Computed values

Task: estimate the HSE result for a film with its surfaces parallel to the (101̄0) planes of magnesium telluride (about 7 Å thick, with selenium in place of the outermost tellurium).
Answer: calculated minimum direct band gap 2.319 eV

Q: What does GGA-PBEsol give for a 2D slab of Zr₂Hf₄Se₁₁S?
A: The calculated band gap Eg is 0.4 eV.